Simulation summary

At the ωB97M-V//ωB97X-D3(BJ) level, the gas-phase dissociation WO2(NMe2)⁺ → WO2 + NMe2⁺ (rearranged) (remark: not checked against measurements; spin-contaminated) shows a reaction energy for dissociation at 0 K of 1.82 eV.
According to optB88-vdW on rev-vdW-DF2 geometries, an ordered monolayer of the thiol C18H38S (R-SH → RS* + H*, R = octadecyl, H* on a surface anion) on pristine (010) surface of β-Ga2O3 (grafting density 1.46 molecules/nm², 1 per simulation cell) (remark: this kind of calculation missed its lab check; such changes were mostly too negative; includes a rearrangement of the surface) has a work function change upon coating (vacuum level shift, no band bending) of -0.10 eV.
According to LAK on r²SCAN geometries, a Ga atom (bonded to 4 O; 3.62 Å from the defect) at interstitial H (charge +1; as a hydroxyl; nearest metals Ga at 2.4 Å, Ga at 2.5 Å, In at 3.0 Å, Ga at 3.2 Å and Ga at 3.3 Å) in non-crystalline In-Ga oxide of metal composition In:Ga = 1:2 (remark: such values missed their lab check; a learned potential made the glass; includes a lasting rearrangement of the glass) has a nuclear quadrupole coupling constant C_Q of ⁷¹Ga of 16.0 MHz.
At the r²SCAN+rVV10//rev-vdW-DF2 level, the elementary step NH3(ads) + Cl(ads) → NH2(ads) + HCl(ads) on θ-CuAl2(101) (Al/Cu termination) (remark: not checked against measurements) shows a ΔE of reaction with adsorbates at infinite separation of 1.36 eV.
At the r²SCAN+rVV10 level, wurtzite ZnO doped with 8.33% Ca on the cation sites ((0001) layer under equibiaxial strain of -2%, one Zn44Ca4O48 special quasi-random cell, domain-wall-free polarity inversion through the h-BN-like layered structure) (remark: not checked against measurements) shows a polarisation switching barrier of 318.6 meV per formula unit, an energy of the polarization-reversed state with respect to the starting state, for a fixed dopant arrangement of 0.2 meV per formula unit and a ferroelectric polarization P_s along c, half of the total reversal 2P_s of 90.2 μC/cm2.
According to LAK on r²SCAN geometries, an O atom (bonded to 3 In and 1 Ga; 3.88 Å from the defect) at an O vacancy with one H 4.1 Å away (charge -1; as H on metal; the missing O was bonded to 3 In and 1 Ga; the metals nearest to the vacant site are In at 1.6 Å, In at 1.7 Å, In at 2.5 Å, In at 3.3 Å and In at 3.4 Å) in amorphous phase of In-Ga-Zn-O with 4:1:1 cation stoichiometry (remark: such values missed their lab check; a learned potential made the glass; it may ionize in a larger cell; metals trap two of the electrons, and in HSE06 such forms are almost never as stable as charge +1) has a nuclear quadrupole coupling constant C_Q of ¹⁷O of 3.93 MHz.
According to r²SCAN on HSE06 geometries, Ge on Al's site next to Si on Al's site in α-Al2O3 in R-3c (charge +1, spin 1/2, about C1 symmetry, nucleus: O with 3 Al at 1.84 to 1.94 Å and 1 Ge at 2.14 Å, 2.14 Å from the atom with the most spin) (remark: this charge is never the stable one; in a test radical the isotropic part was over 25% off the all-electron value) has an isotropic hyperfine parameter a for ¹⁷O of -73.6 MHz and an A_dip(¹⁷O) (A∥ = A_iso + 2A_dip) of -12.9 MHz.
At the HISS level, Hg on Mg's site in MgO in Fm-3m (net spin 1 μB at charge -1 and 0 μB at charge -2) (remark: this method missed its lab check) shows a (-/2-) thermodynamic transition level above the valence band edge of 6.65 eV and a (-/2-) thermodynamic transition level below the conduction band edge of 1.16 eV.
According to HSE06 on r²SCAN geometries, an O atom (bonded to 1 Ga and 2 Zn; 3.11 Å from the defect) at interstitial H (charge +1; as a hydroxyl; nearest metals Zn at 2.3 Å, Zn at 2.5 Å, Ga at 2.6 Å, Zn at 2.8 Å and Ga at 2.9 Å) in non-crystalline Ga-Zn oxide of metal composition Ga:Zn = 1:2 (remark: such values missed their lab check; a learned potential made the glass; includes a lasting rearrangement of the glass) has a nuclear quadrupole coupling constant C_Q of ¹⁷O of 5.75 MHz.
At the DFT (PBEsol) level, the band of the skeletal bend at C bonded to three C and Hf (3 modes per cell) at the reacting site after the step O-H* + Hf(MeCp)2Me(OMe) → O-Hf(MeCp)2(OMe)* + CH4 on α-cristobalite SiO2(101) with a single-silanol density of 4.9 nm⁻² (simulation cell of 1.6 nm²) (remark: not checked against measurements; another conformer than in r2SCAN+rVV10; the product may have lower forms) shows a surface-normal component of the infrared intensity per cell of 0.5 km/mol.
According to HSE06 hybrid DFT, a cadmium-for-aluminum substitution in ordered Ga0.875Al0.125As in F-43m, cubic (alloy with ordered site occupancies) (remark: not checked against measurements) has a maximum stable charge state, q_max of 0.00 e and a q_min (lowest stable charge state) of -1 e.
At the PBEsol ΔSCF on HSE06 geometries level, an In atom (bonded to 4 O at 1.98 to 2.20 Å; 3.3 Å from the defect's centre; 6.7 Å into the amorphous In3GaZn2O8 from the other interface) at an O vacancy (charge 0; 6.8 Å into the amorphous In3GaZn2O8 from the interface) in a stack of a-Al2O3/a-In3GaZn2O8 stack (remark: atoms' shifts narrowly missed their lab check; one small model of the interface; includes a wider rearrangement of the stack; atoms move off their sites) shows a defect-induced shift in the In 3d binding energy of the same atom of 0.00 eV, a contribution of initial-state effects to the indium 3d XPS shift compared with the same atom without the defect of 0.03 eV and a final-state component of the In 3d CLS vs. the same atom in the defect-free cell of -0.03 eV.
At the HSE06 hybrid DFT level, a Si vacancy near the interface of Si3N4 on Si(111) (3.7 Å into the Si from interface 1, at a site bonded to 4 Si, Fermi level at the VBM of Si, against Si) (remark: one site in one model; the defect moves or rebonds away from this site; not checked against measurements) shows an E_f (q = +1) of 2.54 eV, an E_f (q = 0) of 1.80 eV, an E_f (q = -1) of 2.72 eV and an E_f (q = -2) of 4.15 eV.
According to HSE06+rVV10 on r²SCAN+rVV10 geometries, one Sr atom on free-standing monolayer 1H-WS2 with a vacancy of one W and three of its S neighbours (cut from the upper face) (remark: the same calculation in r2SCAN+rVV10 missed its lab check) has an E_ads at the most favorable site, referenced to the isolated atom, positive for binding of 4.12 eV, a transition-state energy for penetration relative to the free atom of -2.19 eV, an energy of the most strongly bound site measured from the adatom state on the pristine sheet of -3.07 eV and an energy relative to an adatom on the pristine sheet at the transition state for passing through of -1.15 eV.
At the r²SCAN ΔSCF on r²SCAN+rVV10 geometries level, an Al atom (in a molecule with no bond to the surface; bonded to O and 2 C) of intact adsorbed AlMe2(OiPr) on Ru(0001)-(1×1)-H with H in all fcc hollows (adsorbate coverage of 0.99 per nm²) (remark: its lab check passed, but had no case like this; its calibration, in a metal, may not carry over; at best metastable, as a reacted form is lower; a charge-transfer final state, so the main line may lie higher) shows an Al 2p3/2 core-level binding energy (CLBE, Fermi-level reference, aligned to one measured peak) of 72.89 eV.
At the r²SCAN ΔSCF level, a magnesium-for-silicon substitution next to interstitial carbon in 4H-SiC in P6_3mc, hexagonal (4H polytype, charge -2, on the Si site with 4 C at 1.88 to 1.89 Å and the C site with 4 Si at 1.88 to 1.90 Å, atom: Si with 5 C at 1.85 to 1.94 Å, 1.9 Å from the defect) (remark: such values missed their lab check; the frozen core may make Si's shifts 10 to 20% too large) shows a silicon 2p core-electron binding energy minus its value at the same site in the defect-free lattice of -1.10 eV, a Si 2p XPS chemical shift vs. the mean of all silicon sites in the defect-free crystal of -1.08 eV, a Si 2p initial-state CLS vs. the equivalent site in defect-free bulk of -1.02 eV and a ΔE_B(Si 2p) due to final-state effects (vs. the same site in the pristine host) of -0.08 eV.